Simulation summary

compound & system & theory & remark & result \\
\hline
a free-standing (001) film of 6 cation layers cut from polar orthorhombic (Pca21) HfO2 & polar axis c, with 2 H2O taken up on each face per 26 Å² cell, faces named by its polarization as cut & r2SCAN+rVV10 & not checked against measurements; the film left that phase as it relaxed, and what it became depends on the search; sensitive to the arrangement of H; the k-mesh can miss a band edge & ionisation energy of the positively polarised face 7.04 eV; ionization energy of the negative polar surface 7.04 eV; EA (positive polar face) 2.39 eV; electron affinity E_vac − E_C on the side with negative bound polarization charge 2.38 eV; calculated band gap (counting any surface states) 4.65 eV \\
free-standing (-111) slab of monoclinic (P21/c) ZrO2 with 5 cation layers & adsorbate-free (2 × 1) surface unit cell & r2SCAN+rVV10 & the same calculation in HSE06 missed its lab check; the k-mesh can miss a band edge & mean bulk-based ionization potential (IP) of the top and bottom surfaces 7.16 eV \\